Simulation summary

We ran transition-state theory with Eckart tunneling on r2SCAN-D4//ωB97X-D3(BJ) on the gas-phase ligand exchange Cu(Me-amd) + Al(CH3)3 → Cu(CH3) + Al(Me-amd)(CH3)2 (Me-amd: N,N'-dimethylacetamidinate) (remark: not checked against measurements; in ωB97M-V at 300 °C it's limited by collisions, so only an upper bound; overstated, as the saddle lies below the reactants) and found that its log₁₀ of the rate coefficient in cm³ molecule⁻¹ s⁻¹ at 100 °C in the high-pressure limit is -9.5, its log₁₀ of the rate coefficient in cm³ molecule⁻¹ s⁻¹ at 200 °C in the high-pressure limit is -9.4, its log₁₀ of the rate coefficient in cm³ molecule⁻¹ s⁻¹ at 300 °C in the high-pressure limit is -9.4 and its log₁₀ of the rate coefficient in cm³ molecule⁻¹ s⁻¹ at 400 °C in the high-pressure limit is -9.4. When HfO2 (polar orthorhombic, No. 29) doped with Lu and Nb on 6.25% and 6.25% of the cation sites respectively (fully relaxed Hf28Lu2Nb2O64 supercell, one special quasi-random structure) is calculated with r2SCAN+rVV10, the CN_eff(O) is 3.4 and the mean interatomic distance from O to its bonded neighbors is 2.127 Å. We ran LAK on r2SCAN geometries on an O atom (bonded to 4 In; 3.92 Å from the defect) at interstitial H (charge -1; as a hydroxyl; nearest metals In at 2.7 Å, In at 2.7 Å, In at 2.8 Å, In at 3.0 Å and In at 3.1 Å) in am-In2O3 (remark: such values missed their lab check; a learned potential made the glass; it may ionize in a larger cell; metals trap two of the electrons, and in HSE06 such forms are almost never as stable as charge +1) and found that its NQCC C_Q for ¹⁷O is 2.47 MHz. We ran r²SCAN on the Cl_Si substitutional defect at the (101) twin boundary in C54-type TiSi2 (on the Si site 2.1 Å from the boundary plane, 1 solute atom per 0.80 nm², a < b < c setting) (remark: not checked against measurements) and found that its impurity segregation energy with respect to a substitutional lattice site in bulk TiSi2 (negative if bound) is 0.44 eV. When SrTiO3 (perovskite, 8 f.u. cell, 4 Ba in place of Sr) (one quasi-random cell, (001) film at -2% biaxial strain, space group P42mc, pseudocubic axes a ≤ b, single domain at 0 K and fixed strain) is calculated with GGA-PBEsol (remark: the same calculation in r2SCAN+rVV10 missed its lab check; for one orientation of the dopants; the cell is polar, so this may be a frozen ferroelectric's response; omits the quantum motion that keeps real SrTiO3 non-polar), the avg. static dielectric constant κ is 83.9, the out-of-plane static κ is 30.0, the static k-value in the a direction is 111, the static κ along the b axis is 111 and the total (ionic + electronic) dielectric constant in the c direction is 30.0. When a C–vacancy defect pair (CAs–VAs) in zinc-blende GaAs in #216 (charge state 0) is calculated with r²SCAN (remark: such values missed their lab check, which had only other elements; one k-point can split like atoms by about 0.3 eV), the Ga 2p E_B(defective) − E_B(pristine) in the initial-state picture for an atom 1.6 Å from the defect centre is 0.41 eV, the Ga 2p E_B(defective) − E_B(pristine) in the initial-state picture for an atom 2.8 Å from the defect centre is -0.10 eV, the Ga 2p E_B(defective) − E_B(pristine) in the initial-state picture for an atom 2.9 Å from the defect centre is 0.01 eV, the Ga 2p E_B(defective) − E_B(pristine) in the initial-state picture for an atom 3.0 Å from the defect centre is 0.41 eV, the Ga 2p E_B(defective) − E_B(pristine) in the initial-state picture for an atom 3.5 Å from the defect centre is 0.63 eV and the initial-state Ga 2p ΔBE referenced to the defect-free host (1 atom, distance to defect center 3.9 Å, algebraic minimum over 2 nonequivalent sites at that distance) is -0.06 eV. When a short-circuited metal-insulator-metal stack (metal: Al(001), insulator: wurtzite AlN(0001)) (8 cation planes thick, fcc Al strained to fit the film, abrupt single-domain model, at the interface that the polarization points toward) is calculated with r2SCAN+rVV10 (remark: not checked against measurements; an electrode reconstructed), the out-of-plane separation Δz between the film's outermost cations and the electrode's terminating plane is 2.55 Å, the rumpling of the electrode's first atomic plane is 0.12 Å, the σ_Bader (electrode half next to the interface) is -4.10 e/nm², the average net charge on the film's outermost nitrogen atoms from Bader analysis is -2.40 e and the greatest out-of-plane protrusion of the film's N atoms past its interfacial cation layer is -0.60 Å. We ran r²SCAN on a Ge dangling bond (backed by three Ge) near the interface of Al2O3 on Ge(001) (0.7 Å into the Ge from interface 1, the upper (001) face of Ge against Al2O3, total charge +1, reaction: Ge-H → bare Ge + H in a nearby bond) (remark: one path at one site in one model; the bonds that change differ from those named; an end point may not be fully relaxed; not checked against measurements) and found that its energy of the final state relative to the neutral passivated site alone and a hole at the valence edge of Ge is 0.95 eV. We ran GGA-PBEsol on migration of the F interstitial in diamond (C) (path: the lowest for long-range travel, charge +1) (remark: a change of spin could lower the barrier; the same calculation in r2SCAN missed its lab check) and found that its lowest principal component of the activation elastic dipole tensor, transition state minus the orientation average of the ground state (positive if the crystal expands) is -16.0 eV, its ΔP_2 (ΔP_1 ≤ ΔP_2 ≤ ΔP_3), principal values of the saddle-point elastic dipole minus the orientation-averaged ground-state dipole, positive = expansive is 11.6 eV and its largest eigenvalue of ΔP_ij = P_ij(saddle) − ⟨P_ij(ground state)⟩ averaged over orientations (positive for lattice expansion) is 17.5 eV. When a Ge–vacancy defect pair (GeCo–VCo) in hcp Co in #194 (lowest-energy structure on the migration pathway) is calculated with RPBE (remark: a rival form or path lies close; this method missed its lab check), the defect relaxation volume is -0.4 Å³. We ran r2SCAN + T-matrix and Boltzmann transport on In on Ga's site in zinc-blende GaSb in F-43m (neutral, 1e20 defects/cm³) (remark: this method missed its lab check) and found that its relative reduction in κ_ph (300 K) is 27 % and its increase in thermal resistivity at 300 K is 10 m K/kW. When the Σ3 (441)/(225)[1-10] ATGB in CsCl-type IrAl is calculated with PBEsol with spin–orbit coupling + Landauer transport (remark: the same calculation in r2SCAN missed its lab check on pure metals' clean boundaries; may not be converged), the area-specific resistance is 8.91 fΩ m², the 1 − T̄ for electrons incident from the (441) grain (T̄ = mean transmission probability) is 73.0 %, the 1 − T̄ for electrons incident from the (225) grain (T̄ = mean transmission probability) is 73.5 % and the G/A (Landauer) is 0.08223 ×10¹⁵ S/m².